Formula, Space group, System, experimental value, Method, Remark, Ionization potential (IP) [eV]
(011) AgLaSrTe3 surface, Cmcm, "top layer Ag, then Te, from the bulk band edges", -, hybrid DFT (HSE06), -, 5.72
(211) CsCl-type CsI surface, Pm-3m, "top layer CsI, then CsI, from the bulk band edges", CsI (Pm-3m): ionisation energy 6.4 eV (photoemission threshold), hybrid DFT (HSE06), -, 5.80
(10-11) AgS2Sc surface, P-3m1, "top layer half a layer of Ag, then S, from the bulk band edges", -, DFT (r2SCAN), -, 5.69
(101) BaO12Sr3Ti4 surface, P4/mmm, "top layer half a layer of SrO, then TiO2, SrO, TiO2 and BaO, from the bulk band edges", -, DFT (r2SCAN), -, 5.04
Ca3AsBr3, Pm-3m, "(100) surface, ending in Ca2AsBr over CaBr2, from the bulk band edges", -, r2SCAN+rVV10, -, 4.33
(101) Ba2O5W surface, Pnma, "top layer 2 O, then Ba, from the bulk band edges", -, hybrid DFT (HSE06), -, 5.66
(112) ordered Mg0.5Cd0.5Se surface, P-4m2, "top layer MgCdSe2, then MgCdSe2, from the bulk band edges", -, hybrid DFT (HSE06), -, 6.56
(100) Bi2MgO6 surface, P4_2/mnm, "top layer 3 O, then Bi2Mg, from the bulk band edges", -, hybrid DFT (HSE06), -, 9.03
(01-12) Cl9Cs3Tl2 surface, R-3c, "top layer half a layer of Cl, then Cs, from the bulk band edges", -, hybrid DFT (HSE06), -, 8.04
(0001) LaO8P2Sc surface, P-3m1, "top layer half a layer of LaO2, then P, from the bulk band edges", -, DFT (r2SCAN), -, 5.35
LaP3O9, C2221, "(010) surface, ending in 2 O over 2 P, from the bulk band edges", -, DFT (r2SCAN), -, 10.31
(001) MgO4RhSc surface, Imma, "top layer half a layer of Mg, then Sc2O4, from the bulk band edges", -, DFT (r2SCAN), -, 4.01
(001) FeO4Ta surface, P2/c, "top layer 2 O, then FeTa, from the bulk band edges", -, hybrid DFT (HSE06), -, 8.09
(110) F10RbSm3 surface, Fm-3m, "top layer F (out of 5 F), then 2 F, 2 Sm, 4 F (out of 5 F) and Rb2Sm2F6, from the bulk band edges", -, hybrid DFT (HSE06), 4f levels left out, 8.90
(001) K2Na(CO3)(HCO3)·2H2O surface, Pnma, "top layer H, then 2 O, from the bulk band edges", -, hybrid DFT (HSE06), -, 7.29
skippenite (Bi2TeSe2), R-3m, "(01-111) surface, ending in Se over Bi and Te, from the bulk band edges", -, r2SCAN+rVV10, -, 5.31
(001) HgRbSbSe3 surface, P2_1/c, "top layer Hg, then Se, from the bulk band edges", -, hybrid DFT (HSE06), -, 4.75
(0001) Ag3NO3Se surface, R3c, "top layer half a layer of Ag, then Se, from the bulk band edges", -, hybrid DFT (HSE06), -, 6.21
Sr2ZnF6, Cmce, "(010) surface, ending in F over Zn, from the bulk band edges", -, DFT (r2SCAN), -, 7.08
Mg3Hf2ZrN6, C2/m, "(10-1) surface, ending in Mg3Hf2ZrN6 over Mg3Hf2ZrN6, from the bulk band edges", -, hybrid DFT (HSE06), -, 4.70
(110) CdCu2GeSe3Te surface, Cm, "top layer half a layer of Cd, then Te, from the bulk band edges", -, r2SCAN+rVV10, -, 4.60
Yb2(C2O4)(HPO3)2·4H2O, P-1, "(100) surface, ending in OH (out of OH2) over H (out of OH2) and O, from the bulk band edges", -, DFT (r2SCAN), -, 7.43
(001) H8K2N4Zn surface, P-1, "top layer H, then H, from the bulk band edges", -, hybrid DFT (HSE06), -, 4.82
(101) Al2AsBi surface, I-42d, "top layer half a layer of Bi, then Al, from the bulk band edges", -, r2SCAN+rVV10, -, 4.77
SrZn(CO3)2, R-3, "(10-14) surface, ending in O over O and C, from the bulk band edges", -, hybrid DFT (HSE06), -, 7.36
(110) AgGaSSe surface, I2_12_12_1, "top layer S, then AgGa, from the bulk band edges", -, DFT (r2SCAN), -, 5.93
(101) AgFSSr surface, P4/nmm, "top layer S, then AgF, from the bulk band edges", -, hybrid DFT (HSE06), -, 5.81
(103) anti-Ruddlesden–Popper As2Ca4O surface, -, "top layer half a layer of Ca, then As, from the bulk band edges", -, hybrid DFT (HSE06), -, 2.32
(010) GeMn2S4 surface, Pnma, "top layer half a layer of Mn, then S, from the bulk band edges", -, DFT (r2SCAN), -, 5.04
FeSi64, P-43m, "(110) surface, ending in FeSi16 over 16 Si, from the bulk band edges", -, DFT (r2SCAN), -, 4.92
(010) CuF6Ir surface, P-1, "top layer F, then 2 F, from the bulk band edges", -, hybrid DFT (HSE06), -, 8.92
(101) Ba2Fe3O8Y surface, P4/mmm, "top layer half a layer of O, then O and BaFe, from the bulk band edges", -, hybrid DFT (HSE06), -, 4.51